DFT results

[PBEsol+SOC] ScInGaTiO₆ in R3, rhombohedral: density of states within about 0.2 eV of the Fermi energy = 0.536 states/eV per atom, maximum local spin moment = 0.704 μ_B, maximum absolute site-resolved orbital moment m_orb = 0.028 μ_B
[LAK] Ti₂V₂C₃ in R3m, rhombohedral, at 3 GPa (remark: doubtful: the average over energy may be far from the value at the Fermi level itself, and can even change the other way): density of states within about 0.2 eV of the Fermi energy = 0.378 states/eV per atom
[r2SCAN] InScBi in P4/nmm, tetragonal: density of states within about 0.2 eV of the Fermi energy = 0.813 states/eV per atom
[PBEsol] Sr₄In₃Al in Pmm2, orthorhombic, +3.6% shear strain between [100] and [001]: density of states within about 0.2 eV of the Fermi energy = 0.558 states/eV per atom, energy relative to the unstrained structure = 1.446 meV atom⁻¹, τ = 0.366 GPa
[PBEsol] TaRh3 in P63/mmc: density of states within about 0.2 eV of the Fermi energy = 0.646 states/eV per atom, GH = 151.0 GPa, E_Hill = 386.5 GPa, elastic stiffness constant C11 = 504.7 GPa, elastic stiffness constant C12 = 185.9 GPa, elastic stiffness constant C13 = 174.8 GPa
[PBEsol] Ge3Si6C in Imm2, on the lattice of Sn3Si6C: density of states within about 0.2 eV of the Fermi energy = 0.072 states/eV per atom
[optB88-vdW] WPt₅ in P4/mmm, tetragonal: density of states within about 0.2 eV of the Fermi energy = 1.255 states/eV per atom
[LDA] CaYCo₂Si in Imm2, orthorhombic: density of states within about 0.2 eV of the Fermi energy = 0.663 states/eV per atom
[LDA] La2Cu6In in P-3m1: density of states within about 0.2 eV of the Fermi energy = 0.570 states/eV per atom
[optB88-vdW] AgIrCu₂Al₂ in Fmm2, orthorhombic, on the lattice of RuIrCu2Al2: density of states within about 0.2 eV of the Fermi energy = 0.321 states/eV per atom
[r²SCAN+rVV10] HfPd₂Se₆ in C2/m, monoclinic, -1% biaxial strain in the (010) plane: density of states within about 0.2 eV of the Fermi energy = 0.098 states/eV per atom, energy relative to the unstrained structure = 1.102 meV atom⁻¹, mean biaxial stress (tension positive) = -0.733 GPa
[r²SCAN+rVV10] V₂CrFe in Fm-3m, cubic, on the lattice of V2MoFe (remark: doubtful): density of states within about 0.2 eV of the Fermi energy = 0.548 states/eV per atom, average electron speed at the Fermi level = 3.799 10⁵ m/s, spin polarization near EF = 7.69 %, maximum local spin moment = 2.323 μ_B
[r2SCAN] Ta₇W in Cmmm, orthorhombic, +2% uniaxial strain along [100]: density of states within about 0.2 eV of the Fermi energy = 1.170 states/eV per atom, energy relative to the unstrained structure = 3.271 meV atom⁻¹, tension-positive uniaxial stress = 2.764 GPa
[PBEsol] Fe₄Pt₂Au₃ in Imm2, orthorhombic: density of states within about 0.2 eV of the Fermi energy = 0.847 states/eV per atom, spin polarization near EF = -61.91 %, maximum local spin moment = 2.836 μ_B
[r2SCAN] MnFe₅Pd₂ in Pmmm, orthorhombic, +2% biaxial strain in the (001) plane, other dimensions held: density of states within about 0.2 eV of the Fermi energy = 0.623 states/eV per atom, spin polarization near EF = -54.65 %, maximum local spin moment = 3.922 μ_B, energy relative to the unstrained structure = 10.17 meV atom⁻¹, mean biaxial stress (tension positive) = 5.859 GPa
[PBEsol] LuPd3B in Pm-3m (remark: doubtful): density of states within about 0.2 eV of the Fermi energy = 0.572 states/eV per atom
[BEEF-vdW] NiAgGa₄ in P4/mmm, tetragonal, -1% uniaxial strain along [001]: density of states within about 0.2 eV of the Fermi energy = 0.411 states/eV per atom, tension-positive uniaxial stress = -0.464 GPa
[r²SCAN+SOC] MgZnPt₆ in Fm-3m, cubic, -0.8% biaxial strain in the (111) plane: density of states within about 0.2 eV of the Fermi energy = 0.855 states/eV per atom, energy relative to the unstrained structure = 2.374 meV atom⁻¹, mean biaxial stress (tension positive) = -3.288 GPa
[HSE06] InB₄P₃As₂ in R3m, rhombohedral: density of states within about 0.2 eV of the Fermi energy = 0.116 states/eV per atom
[PBEsol] GeSiC in Ima2, orthorhombic: density of states within about 0.2 eV of the Fermi energy = 0.396 states/eV per atom
[optB86b-vdW] LaSn in Cmcm, orthorhombic: density of states within about 0.2 eV of the Fermi energy = 0.836 states/eV per atom, average electron speed at the Fermi level = 3.217 10⁵ m/s
[HSE06] GdCoPb5 in P4/mmm: density of states within about 0.2 eV of the Fermi energy = 0.480 states/eV per atom, spin polarization near EF = -11.73 %, maximum local spin moment = 7.209 μ_B
[PBEsol] Ba₂WCuO₆ in I4/mmm, tetragonal, +2% biaxial strain in the (001) plane, other dimensions held: density of states within about 0.2 eV of the Fermi energy = 0.200 states/eV per atom, spin polarization near EF = -44.17 %, maximum local spin moment = 0.568 μ_B, energy relative to the unstrained structure = 10.21 meV atom⁻¹, mean biaxial stress (tension positive) = 6.016 GPa
[r2SCAN] Fe₃CoMn₂ in C2/m, monoclinic, +1.6% biaxial strain in the (001) plane: density of states within about 0.2 eV of the Fermi energy = 1.010 states/eV per atom, spin polarization near EF = -16.47 %, maximum local spin moment = 3.014 μ_B